An O atom (bonded to 2 In, 1 Ga and 1 Zn at 1.90 to 2.23 Å) in a-InGaZnO4 obtained at a quenching rate of 270 K ps⁻¹ (pristine, quenched model 1) was studied in r²SCAN with semicore states (remark: such values missed their lab check; a learned potential made the glass), where its ¹⁷O quadrupole coupling constant (C_Q) equals 2.22 MHz.

An O atom (bonded to 3 In and 1 Ga; to 2 In and 1 Ga without the defect; 2.75 Å from the defect) at interstitial H (charge -1; as H on metal; nearest metals In at 1.7 Å, Ga at 2.3 Å, In at 3.0 Å, Ga at 3.2 Å and Ga at 3.2 Å) in amorphous InGaO_x (In/Ga = 3/1) was studied in LAK on r²SCAN geometries (remark: such values missed their lab check; a learned potential made the glass; the structure isn't a minimum in HSE06; usually not the lowest form at this charge; includes a lasting rearrangement of the glass), where its ¹⁷O quadrupole coupling constant (C_Q) equals -3.12 MHz.

An O atom (bonded to 1 In, 1 Ga and 2 Zn; to 3 Zn without the defect; 2.38 Å from the defect) at interstitial H (charge -1; as H on metal; nearest metals Zn at 1.6 Å, Zn at 1.9 Å, Zn at 2.8 Å, Zn at 3.0 Å and In at 3.1 Å) in non-crystalline In–Ga–Zn oxide with [In]:[Ga]:[Zn] = 2:1:3 was studied in HSE06 on r²SCAN geometries (remark: such values missed their lab check; a learned potential made the glass; the structure isn't a minimum in HSE06; usually not the lowest form at this charge), where its ¹⁷O quadrupole coupling constant (C_Q) equals -3.12 MHz.

Within HSE06 on r²SCAN geometries, an O atom (bonded to 3 In and 1 Zn; 3.61 Å from the defect) at an O vacancy (charge 0; the missing O was bonded to 1 In and 3 Zn; nearest metals In at 1.2 Å, Zn at 2.0 Å, Zn at 2.4 Å, Zn at 2.8 Å and Zn at 3.3 Å) in amorphous In-Ga-Zn oxide (In:Ga:Zn = 3:1:1) (remark: such values missed their lab check; a learned potential made the glass) is found to have a ¹⁷O quadrupole coupling constant (C_Q) of 2.78 MHz.

Within HSE06 on r²SCAN geometries, an O atom (bonded to 1 In and 3 Zn; 2.53 Å from the defect) (the higher in coupling of 2 such) at interstitial H (charge -1; as H on metal; nearest metals In at 1.9 Å, Zn at 1.9 Å, Zn at 2.4 Å, In at 2.5 Å and Ga at 3.2 Å) in non-crystalline In–Ga–Zn oxide with [In]:[Ga]:[Zn] = 5:1:6 (remark: such values missed their lab check; a learned potential made the glass; usually not the lowest form at this charge) is found to have a ¹⁷O quadrupole coupling constant (C_Q) of 1.24 MHz.

An O atom (bonded to 2 In and 1 Ga at 1.83 to 2.25 Å) in amorphous InGaO_x (In/Ga = 1/1) (pristine, quenched model 3) was studied in HSE06 on r²SCAN geometries (remark: such values missed their lab check; a learned potential made the glass), where its ¹⁷O quadrupole coupling constant (C_Q) equals 4.98 MHz.

An O atom (bonded to 3 Ga; 2.64 Å from the defect) at an O vacancy holding one H (charge -1; as H on metal; the missing O was bonded to 3 Ga; nearest metals Ga at 1.7 Å, Ga at 1.8 Å, Ga at 2.5 Å, Ga at 3.0 Å and Ga at 3.7 Å) in amorphous Ga2O3 was studied in HSE06 on r²SCAN geometries (remark: such values missed their lab check; a learned potential made the glass; metals trap two of the electrons, and in HSE06 such forms are almost never as stable as charge +1), where its ¹⁷O quadrupole coupling constant (C_Q) equals 7.00 MHz.

Within r2SCAN, an O atom (bonded to 4 In; to 3 In without the defect; 3.73 Å from the defect) at an O vacancy (charge 0; the missing O was bonded to 3 In; nearest metals In at 1.8 Å, In at 1.8 Å, In at 3.0 Å, In at 3.2 Å and In at 3.5 Å) in non-crystalline In–Ga–Zn oxide with [In]:[Ga]:[Zn] = 10:1:1 (remark: such values missed their lab check; a learned potential made the glass) is found to have a ¹⁷O quadrupole coupling constant (C_Q) of -2.37 MHz and a η (EFG) of 0.60.

Within r2SCAN, an O atom (bonded to 2 In, 1 Ga and 1 Zn; 2.95 Å from the defect) at interstitial H (charge -1; as H on metal; nearest metals In at 1.7 Å, Ga at 2.5 Å, Ga at 2.6 Å, Ga at 3.3 Å and Ga at 3.3 Å) in non-crystalline In–Ga–Zn oxide with [In]:[Ga]:[Zn] = 2:2:1 (remark: such values missed their lab check; a learned potential made the glass; the structure isn't a minimum in HSE06; usually not the lowest form at this charge) is found to have a ¹⁷O quadrupole coupling constant (C_Q) of -3.14 MHz and a η (EFG) of 0.69.

An O atom (bonded to 1 Ga and 2 Zn at 1.82 to 1.97 Å) in non-crystalline In–Ga–Zn oxide with [In]:[Ga]:[Zn] = 1:3:2 (pristine, quenched model 7) was studied in LAK on r²SCAN geometries (remark: such values missed their lab check; a learned potential made the glass), where its ¹⁷O quadrupole coupling constant (C_Q) equals 4.43 MHz.

An O atom (bonded to 4 In; 2.72 Å from the defect) at interstitial H (charge -1; as H on metal; nearest metals In at 1.9 Å, In at 2.0 Å, In at 2.9 Å, In at 3.0 Å and In at 3.2 Å) in amorphous-phase In2O3 was studied in r2SCAN (remark: such values missed their lab check; a learned potential made the glass; usually not the lowest form at this charge; the sign means little, as η is near 1), where its ¹⁷O quadrupole coupling constant (C_Q) equals -0.62 MHz and its η (EFG) equals 0.91.

An O atom (bonded to 2 Ga and 1 Zn; 3.07 Å from the defect) at interstitial H (charge -1; as H on metal; nearest metals Zn at 1.7 Å, In at 2.1 Å, Zn at 2.3 Å, Ga at 2.6 Å and In at 3.2 Å) in non-crystalline In–Ga–Zn oxide with [In]:[Ga]:[Zn] = 1:1:2 was studied in HSE06 on r²SCAN geometries (remark: such values missed their lab check; a learned potential made the glass; usually not the lowest form at this charge), where its ¹⁷O quadrupole coupling constant (C_Q) equals 6.08 MHz.

Within HSE06 on r²SCAN geometries, an O atom (bonded to 3 In and 1 Zn; 3.61 Å from the defect) at interstitial H (charge -1; as a hydroxyl; nearest metals In at 2.6 Å, In at 2.7 Å, In at 2.9 Å, In at 2.9 Å and Ga at 3.2 Å) in non-crystalline In–Ga–Zn oxide with [In]:[Ga]:[Zn] = 3:2:1 (remark: such values missed their lab check; a learned potential made the glass; it may ionize in a larger cell; metals trap two of the electrons, and in HSE06 such forms are almost never as stable as charge +1) is found to have a ¹⁷O quadrupole coupling constant (C_Q) of 3.78 MHz.

An O atom (bonded to 3 In and 1 Ga at 1.94 to 2.33 Å) in amorphous In-Ga-Zn oxide (In:Ga:Zn = 2:1:1) (defect-free, quenched sample 2) was studied in LAK on r²SCAN geometries (remark: such values missed their lab check; a learned potential made the glass), where its ¹⁷O quadrupole coupling constant (C_Q) equals -1.27 MHz.

Within r²SCAN with semicore states, an O atom (bonded to 3 In and 1 Zn at 1.98 to 2.18 Å) in amorphous InZnO_x (In/Zn = 1/1) (pristine, quenched model 1) (remark: such values missed their lab check; a learned potential made the glass) is found to have a ¹⁷O quadrupole coupling constant (C_Q) of 1.82 MHz.

An O atom (bonded to 4 Zn; 2.90 Å from the defect) at interstitial H (charge +1; as a hydroxyl; nearest metals Zn at 2.3 Å, Zn at 2.4 Å, Zn at 2.5 Å, Zn at 2.6 Å and In at 2.7 Å) in non-crystalline In–Ga–Zn oxide with [In]:[Ga]:[Zn] = 1:1:4 was studied in HSE06 on r²SCAN geometries (remark: such values missed their lab check; a learned potential made the glass; the sign means little, as η is near 1), where its ¹⁷O quadrupole coupling constant (C_Q) equals -1.76 MHz.

Within HSE06 on r²SCAN geometries, an O atom (bonded to 1 Ga and 3 Zn; 3.31 Å from the defect) at interstitial H (charge +1; as a hydroxyl; nearest metals Zn at 2.5 Å, Zn at 2.5 Å, Zn at 2.5 Å, In at 2.6 Å and Zn at 3.1 Å) in non-crystalline In–Ga–Zn oxide with [In]:[Ga]:[Zn] = 1:3:6 (remark: such values missed their lab check; a learned potential made the glass) is found to have a ¹⁷O quadrupole coupling constant (C_Q) of 3.37 MHz.

An O atom (bonded to 3 In; 2.98 Å from the defect) at an O vacancy (charge 0; the missing O was bonded to 2 In and 1 Ga; nearest metals Ga at 1.6 Å, In at 1.8 Å, In at 1.9 Å, In at 3.1 Å and Ga at 3.3 Å) in non-crystalline In–Ga–Zn oxide with [In]:[Ga]:[Zn] = 4:2:3 was studied in LAK on r²SCAN geometries (remark: such values missed their lab check; a learned potential made the glass), where its ¹⁷O quadrupole coupling constant (C_Q) equals 4.11 MHz.

Within LAK on r²SCAN geometries, an O atom (of a hydroxyl; neighbours In at 2.13 Å (which has 5 O), In at 2.37 Å (5 O), In at 2.45 Å (6 O); H at 0.980 Å; 0.98 Å from the defect) at interstitial H (charge -1; as a hydroxyl; nearest metals In at 2.4 Å, Zn at 2.5 Å, In at 2.5 Å, In at 2.8 Å and In at 2.9 Å) in non-crystalline In–Ga–Zn oxide with [In]:[Ga]:[Zn] = 4:1:1 (remark: such values missed their lab check; a learned potential made the glass; metals trap two of the electrons, and in HSE06 such forms are almost never as stable as charge +1; includes a lasting rearrangement of the glass) is found to have a ¹⁷O quadrupole coupling constant (C_Q) of -5.71 MHz and a η (EFG) of 0.55.

Within LAK on r²SCAN geometries, an O atom (bonded to 3 Ga; 2.63 Å from the defect) at an O vacancy holding one H (charge +1; as H on metal; the missing O was bonded to 1 In and 2 Ga; nearest metals Ga at 2.0 Å, In at 2.0 Å, Ga at 2.4 Å, Ga at 3.5 Å and Zn at 3.5 Å) in non-crystalline In–Ga–Zn oxide with [In]:[Ga]:[Zn] = 2:3:1 (remark: such values missed their lab check; a learned potential made the glass) is found to have a ¹⁷O quadrupole coupling constant (C_Q) of 5.24 MHz.

Within LAK on r²SCAN geometries, an O atom (bonded to 2 In and 1 Ga; 3.92 Å from the defect) at an O vacancy holding one H (charge +1; as H on metal; the missing O was bonded to 1 In and 2 Ga; nearest metals Ga at 1.7 Å, Ga at 1.9 Å, In at 2.2 Å, Ga at 3.4 Å and In at 3.4 Å) in amorphous In-Ga-Zn oxide (In:Ga:Zn = 1:4:1) (remark: such values missed their lab check; a learned potential made the glass) is found to have a ¹⁷O quadrupole coupling constant (C_Q) of 4.13 MHz.